DFT results

compound; symmetry; case; observed; method; remark; result
Pb3Se2I2; C2/m, monoclinic; -; -; DFT-r2SCAN; -; volume per atom 37.4 Å^3/atom
delta-Pd2Al3; -; -; -; SOGGA; -; calculated energy gap 0.00 eV
Mn2FeGe3; Cmmm, orthorhombic; -; -; DFT-PBEsol; -; ΔEf -0.20 eV/atom
BaPdAgSb2; P4/nmm, tetragonal; -; -; DFT-r2SCAN; -; ΔEf -0.77 eV/atom
NbSeS; R3m, rhombohedral; 1/1 superlattice; -; r²SCAN+D3(BJ); -; "elastic modulus C33 54.55 GPa; elastic modulus C44 12.34 GPa; Poisson's ratio (Hill) 0.254"
Ni3Sb; P63/mmc, hexagonal; -; -; DFT-r2SCAN; -; calculated energy gap 0.00 eV
Sb2SSe2; -; 2D form, 2L, parallel orientation, Se eclipsing Se; -; HSE06+D3; -; calculated energy gap 0.84 eV
Ir2Co3; I4/mmm, tetragonal; -; -; PET-OMat-S (machine-learned potential); -; volume per atom 12.4 Å^3/atom
V10PtRh; Pmmm; 1 + 1 superlattice; -; PET-OMat-S (machine-learned potential); -; ΔEf -0.25 eV/atom
Hf2CrCd; P4/mmm, tetragonal; -; -; DFT-PBEsol; -; ΔEf 0.02 eV/atom
Hf2CrZn; P4/mmm, tetragonal; -; -; MACE-MPA-0 (machine-learned potential); -; ΔEf -0.07 eV/atom
MoPdCoNiGe2; P4mm, tetragonal; 2/2 superlattice; -; TASK; doubtful: the average over energy may be far from the value at the Fermi level itself, and can even change the other way; mean density of states in a window of roughly ±0.4 eV centred on EF 0.788 states/eV per atom
MnSnNi6; P4/mmm, tetragonal; 2/2 superlattice; -; r²SCAN+rVV10; -; total magnetic moment per atom 0.72 μB/atom
Hf3Zr3Ru4Ir2; Pmma, orthorhombic; 2/2 superlattice; -; SevenNet-0 (machine-learned potential); -; bulk modulus B 189 GPa
BaMgBiH; P4/nmm, tetragonal; -; -; DFT (LDA); doubtful: it includes the strain energy of another functional's geometry; ΔEf -0.71 eV/atom
GeSe2; P21/c, monoclinic; -; GeSe2 (orthorhombic): density = 4.345 g/cm³; HSE06+D3; -; "density 4.378 g cm⁻³; average distance from each atom to its closest neighbor 2.358 Å; unit cell dimension a 6.672 Å; unit-cell parameter b 8.453 Å; unit-cell parameter c 6.366 Å; conventional unit cell angle β 103.0 degrees"
Ta2Pd; I4/mcm; -; -; SCAN; -; ΔEf -0.13 eV/atom
NaLiSc2S4; P3m1, trigonal; 2/2 superlattice; -; DFT-PBEsol; -; "strong optical absorption onset E_onset at 10 μm⁻¹ 2.427 eV; reflectance R at λ = 589 nm 29.27 %; refractive index at 589 nm 3.358; imaginary refractive index (589 nm) 0.007; refractive index at 193 nm 1.700; imaginary refractive index (193 nm) 1.714"
Ba2ZrPbO6; C2/m, monoclinic; -; -; DFT-PBEsol; -; ΔEf -2.59 eV/atom
ZrMnCoPb; F-43m, cubic; -; -; rev-vdW-DF2; "not the ground state; doubtful: it includes the strain energy of another functional's geometry"; ΔEf 0.11 eV/atom
Ni2CuAl3; Cmmm; -; -; SevenNet-0 (machine-learned potential); -; ΔEf -0.53 eV/atom
CoNiSi2; Pmn21; 2 + 2 superlattice; -; DFT-PBEsol; -; mean density of states in a window of roughly ±0.4 eV centred on EF 0.421 states/eV per atom
GdRh3C; Pm-3m, cubic; -; -; PBEsol+U+SOC; -; "mean density of states in a window of roughly ±0.4 eV centred on EF 0.294 states/eV per atom; largest atomic spin magnetic moment 6.852 μB; maximum absolute site-resolved orbital moment m_orb 0.005 μB"
ScCu2Ag2Sn; Imm2, orthorhombic; 1/1 superlattice; -; DFT-PBEsol; -; ΔEf -0.15 eV/atom